Calculated properties

Within PBE+D3(BJ), an atomically thin sheet of ordered In₀.₅Ga₀.₅Se (two layers, turned 180°, Se over Se) (remark: doubtful) is found to have an EA of 4.6 eV.